DFT results

crystal & space group & case & functional & remark & result & expt. \\
\hline
SrPd2In & P63/mmc & (10-10) surface, 7.9 Å film & PBEsol & - & work function 3.37 eV & - \\
Ta2Pt9In & P4/mmm & - & optB88-vdW & - & density of states within about 0.4 eV of the Fermi level 0.652 states/eV per atom & - \\
SnAg$_2$La$_5$ & I4/mcm & - & PBEsol & - & density of states within about 0.4 eV of the Fermi level 1.336 states/eV per atom & - \\
SnCs$_2$Cl$_6$ (10$\bar{1}$0) surface & P$\bar{3}$m1 & slab thickness = 6.2 Å & PBEsol & - & surface energy 0.11 J/m2 & - \\
Hf$_2$LaNaO$_6$ & Imm2 & $\mathrm{Sb_{Hf}}$ defect, sublattice concentration 1/8 & HSE06 & doubtful & net spin moment of the cell 0.500 μB; largest spin moment on one atom 0.184 μB & - \\
Mg2CdZnS4 & I-42m & Bi substituting for Cd, 1 in 4 & HSE06 & doubtful: it includes the strain energy of another functional's geometry & substitution energy 3.22 eV & - \\
Al$_6$Cu (1 0 1) surface & I4/mmm & slab thickness = 8.4 Å & TM & doubtful: it includes the strain energy of another functional's geometry & surface energy 1.48 J/m2 & - \\
ordered Sn$_{1.5}$Si$_{1.5}$N$_4$ & Cc & - & PBEsol & doubtful & hole mass (harmonic mean over directions) 1.463 m_e & - \\
Mo$_2$Nb$_2$S$_7$Se & Pm & $\mathrm{V_{S}}^{×}$ defect (site 6 of 7), calculated in a cell of 24 atoms & HSE06+D3(BJ) & - & density of states within about 0.4 eV of the Fermi level 0.302 states/eV per atom & - \\
MgSiO$_3$ post-perovskite & Cmcm & - & HISS & - & calculated widest gap near the Fermi level 8.638 eV; calculated gap between filled and empty levels 8.638 eV & MgSiO3 (enstatite, Pbca): band gap = 8.8 eV (300 K, normal-incidence specular reflectance) \\
V$_5$KS$_8$ & C2/m & - & r2SCAN & - & largest spin moment on one atom 1.852 μB & - \\
SnGeSi$_{10}$ & P3m1 & $\mathrm{V_{Ge}}^{×}$ defect, calculated in a cell of 48 atoms & r2SCAN & - & mean outward shift of the defect site's first shell of neighbours -0.610 Å; largest shift of a host atom 2.063 Å & - \\